## S4Te2Ti2V (space group C2/m, no. 12)
rev-vdW-DF2 results
average DOS within approximately ±0.4 eV of the Fermi level: 0.590 states/eV per atom
spin polarisation near the Fermi level: 16.44 %
highest spin magnetic moment among all atomic sites: 1.390 μ_B

## Hf6MoAl (space group I4/mmm)
r²SCAN+rVV10+SOC results
remark: doubtful: it includes the strain energy of another functional's geometry
enthalpy of formation: -0.12 eV/atom

## La-Ag-Zn compound LaAg2Zn (space group R-3m, no. 166), (11-20) surface, 6.9 Å thick film
DFT (r2SCAN) results
work function Φ: 3.51 eV

## cesium zinc phosphide CsZn4P3 (space group P4/mmm, no. 123), Al replacing Zn (Al_Zn), substitution level 1/16
DFT (r2SCAN) results
unit-cell parameter a: 4.111 Å
c: 10.22 Å
mean dopant–neighbour distance over the 4 closest atoms: 2.417 Å
ΔV_atom/V_atom: 0.668 %

## Zr-Nb-Pd compound Zr3NbPd2, film, in (110) orientation,, ≈10-Å-thick layer, film plane {110} in the underlying cubic frame, outermost Pd exchanged for Cu
hybrid DFT (HSE06) results
theoretical E_gap: 0.00 eV

## LaAlGe (lanthanum aluminum germanide) (space group P6_3/mmc, no. 194)
DFT (r2SCAN) results
remark: doubtful
average DOS within approximately ±0.4 eV of the Fermi level: 0.339 states/eV per atom

## rubidium gold cadmium sulfide RbAuCdS2 (space group Pcca, no. 54), neutral antisite Au on the Cd sublattice (Au_Cd), 40-atom supercell
DFT (r2SCAN) results
theoretical largest eigenvalue gap in the neighborhood of the Fermi level: 1.776 eV
theoretical gap between the highest occupied and lowest unoccupied levels: 0.280 eV
observed: undoped RbAuCdS2 (orthorhombic): band gap 2.81 eV

## As2BaF8 (space group C2/m, no. 12)
TM results
theoretical E_gap: 4.60 eV

## CMn2Sc2Si2 (space group I4/mmm, no. 139), neutral Sc self-interstitial (Sc_i), 35-atom supercell
DFT (PBEsol) results
remark: doubtful
net spin magnetisation per cell: 3.532 μ_B

## TaAlB (space group C2/c), Ga substituting for B, 1 in 10
r²SCAN+SOC results
average DOS within approximately ±0.4 eV of the Fermi level: 0.324 states/eV per atom

## Mg2Si (space group Pnma), (001) surface, 12.0 Å film
HISS results
remark: doubtful: it includes the strain energy of another functional's geometry
surface formation energy: 0.80 J/m²

## cesium calcium cadmium sulfide Cs2CaCd2S4 (space group C2/m, no. 12), neutral Cd vacancy (V_Cd), relative to the pure elements, supercell of 36 atoms
BEEF-vdW results
remark: doubtful: it includes the strain energy of another functional's geometry
defect formation energy: 3.11 eV